Calculated properties

crystal  symmetry  system  theory  remark  result
amorphous SiO2 with 4.1 OH/nm²  -  GeCl4 adsorbed, 1.45 nm² periodic slab model  r2SCAN+rVV10  one patch of a glass that a learned potential made; the reference surface relaxed to a lower form; the slab has a lower form  dipole moment change per cell upon adsorption (positive end outward = positive) -0.09 e Å; zero-point vibrational energy correction to E_ads 0.02 eV; entropy of adsorption in the harmonic approximation at 250 °C and 1 bar -152 J/(mol K)
slab model of the orthorhombic Pca21 HfO2 (111) surface (free-standing, 5 cation layers)  -  c as the polar axis, biaxial strain of -3%, OH⁻/H⁺ adsorbed on the positive/negative polar surfaces, 1 each per 42 Å²  r2SCAN+rVV10  not checked against measurements  average cation Bader charge in cation layer 1 (counted from the positive polar surface) 2.63 e; average cation Bader charge in cation layer 2 (counted from the positive polar surface) 2.65 e; average cation Bader charge in cation layer 3 (counted from the positive polar surface) 2.65 e; average cation Bader charge in cation layer 4 (counted from the positive polar surface) 2.65 e; average cation Bader charge in cation layer 5 (counted from the positive polar surface) 2.63 e
bare Si(100), with buckled dimers (p(2×2))  -  one impact of a neutral 25 eV Ar atom, incident along the normal, aimed at a point 0.1 Å from the middle of the widest gap between the top atoms, on a line that passes 2.00 Å from Si 1.4 Å below the top and 0.10 Å from Si 2.7 Å below the top, slab at 0 K, depths below the host's highest atom, negative above it  r2SCAN molecular dynamics  one trajectory, not a mean  net potential-energy increase ΔEp after 1.2 fs -0.02 eV; net potential-energy increase ΔEp after 7.1 fs 0.05 eV; net potential-energy increase ΔEp after 13 fs 0.38 eV; net potential-energy increase ΔEp after 19 fs 1.55 eV; net potential-energy increase ΔEp after 25.3 fs 5.00 eV; net potential-energy increase ΔEp after 32.4 fs 10.97 eV
second intermediate in the aqueous cleavage of the Si-Si bond of SiF2-Si on an edge of a ten-atom cage cut from silicon and capped with H, as on a (100) face (a cluster model of silicon) by HF2⁻  -  3 further explicit waters, etchant at 1 mol/L, associative path; at this point: with the bond broken and a new group on the center  ωB97M-V/SMD//B3LYP-D4  -  IAO charge on the central Si atom 1.66 e; IAO charge on the leaving Si -0.34 e
freestanding (001)-oriented film of θ-phase Al2O3 (C2/m, 6 cation layers thick)  -  lattice allowed to relax in the film plane, areas evaluated as cut, nothing adsorbed, axes of the 11.8 × 2.9 × 5.6 Å cell  PBEsol on r2SCAN+rVV10 geometries  not checked against measurements; the film left that phase as it relaxed, and what it became depends on the search  slab energy in excess of the bulk crystal divided by the total area of both surfaces 1.744 J m⁻²; energy relative to the bulk α (corundum, R-3c) phase 404.7 meV per cation; abs. face-to-face vacuum-level offset 0.01 eV
gas-phase dissociative electron attachment e⁻ + HfF2(NMe2)2 → HfF(NMe2)2 + F⁻  -  -  PBE0-D3(BJ)//ωB97X-D3(BJ)  not checked against measurements  0 K thermochemical limit for the reaction 3.56 eV
O vacancy near the SiO2/Si(001) interface (model 2)  -  1.4 Å into the Si from interface 1, total charge 0, reaction: Si-Si + H2 → Si-H + H-Si  r²SCAN  one path at one site in one model; may include a change elsewhere in the stack; the reactants have a lower arrangement; not checked against measurements  forward energy barrier 2.08 eV; ΔE = E_final − E_initial 0.29 eV
slab model of the orthorhombic Pca21 Hf0.5Zr0.5O2 (101) surface (free-standing, 8 cation layers)  -  c as the polar axis, Hf and Zr alternating plane by plane, 1 O removed from each face of the 37 Å² slab cell with 2 F added for each one  LDA on r2SCAN+rVV10 geometries  not checked against measurements  relative energy of the parent bulk polymorph, referenced to bulk monoclinic P21/c 43.3 meV per cation
AgCdSb  F-43m  r2SCAN structure  PBEsol + Boltzmann transport with a constant mean free path  not checked against measurements; without dispersion, so weakly bound layers or chains may lie too far apart  transverse ordinary magnetoresistance Δρ/ρ0 (three-axis mean, B × mean free path = 100 T·nm) 1.8 %; transverse ordinary magnetoresistance Δρ/ρ0 (three-axis mean, B × mean free path = 1000 T·nm) 43 %; longitudinal orbital MR (three-axis average, field × mean free path = 100 T nm) 1.7 %; longitudinal orbital MR (three-axis average, field × mean free path = 1000 T nm) 20 %
dipolar dissociation (DD) channel e + Hf(O)H2 → H⁻ + [Hf(O)H]⁺ + e (gas phase, rearranged cation)  -  -  ωB97M-V//ωB97X-D3(BJ)  not checked against measurements  0 K thermochemical limit for the reaction 9.61 eV
amorphous HfSiO4  -  one H2 molecule, at one cell's bottleneck, in a ring of 2 Hf, 4 Si and 6 O atoms, centred 2.23 Å from the nearest atom of the undisturbed glass, closest contact H to O 2.12 Å  rev-vdW-DF2 on r2SCAN+rVV10 geometries  not checked against measurements; a learned potential made the glass  overall permeation barrier along the optimal minimum-energy path (MEP) through the glass, referenced to the isolated gas species 0.42 eV; bottleneck energy of the easiest diffusion path through the glass, relative to the most stable site 0.59 eV
amorphous In-Ga oxide (In:Ga = 1:2)  -  H on metal at interstitial H (charge -1)  HSE06 on r2SCAN geometries  such values missed their lab check, which had only other elements; a learned potential made the glass; some sites include a lasting rearrangement of the glass; most sites probably have a lower form  unsigned quadrupolar coupling C_Q of the ²H nucleus, average of 8 sites 0.078 MHz; minimum magnitude of the ²H quadrupolar coupling constant C_Q over 8 sites 0.057 MHz; magnitude of the ²H NQCC C_Q, highest of 8 sites 0.090 MHz; standard deviation (1σ) of the magnitude of the ²H quadrupolar coupling constant C_Q over 8 sites 0.011 MHz
the reaction Ru(CH3C(O)CC(CH3)O)(acac)* → Ru(acac)* + CH3C(O)CC(CH3)O* on Al-terminated RuAl(100)  -  acac: acetylacetonate  harmonic transition-state theory on RPBE//rev-vdW-DF2  the barrier may be far too high, as the path may not begin at the reactant's lowest pose  log10(k1/s⁻¹), forward step, T = 200 °C -7.5; log10(k1/s⁻¹), forward step, T = 300 °C -3.6; log10(k1/s⁻¹), forward step, T = 400 °C -0.9; log10 kb (s⁻¹ per site, unit coverages) at 300 °C -5.0
AlN (wurtzite), Si content 6.25% of cation sites, compensating cation vacancies 2.08% of cation sites  -  (0001) film, biaxial strain ε = +3%, one quasi-random cation arrangement in an Al44Si3N48 cell  r2SCAN+rVV10  this method missed its lab check  ε∞,⊥ 4.29; ion-clamped dielectric constant parallel to c 4.42
Hf0.5Zr0.5O2:Gd (Pca2₁, 6.25% cation-site substitution, 1.56% of O sites vacant for charge balance)  -  ε = +1% (biaxial), (001) film, Hf15Zr15Gd2O63 SQS supercell, uniform P reversal, spacer and polar layers trading places  r2SCAN+rVV10  -  average anion displacement relative to the cations 0.512 Å; path-averaged dynamical charge of the anion -1.92 e
a shorted capacitor of polar (Pca21) Hf0.5Zr0.5O2 (001) between W(110) electrodes  -  8 cation planes thick, ordered alloy, bcc W strained to fit the film, abrupt single-domain model, polarization counted from cubic fluorite, with 1/6 O added for each outermost cation at its top interface, polarized away from the top interface, at the interface that the polarization points toward  r2SCAN+rVV10  not checked against measurements  interfacial separation (outermost film cations to first electrode plane) 2.55 Å; buckling of the interfacial electrode plane 0.33 Å; net charge of the nearer electrode half by Bader partitioning, normalised to interface area -0.06 e/nm²; mean Bader charge on the outermost oxygen atoms of the film -1.26 e; maximum vertical offset Δz of the film's O from its outermost cations (positive toward the electrode) 0.89 Å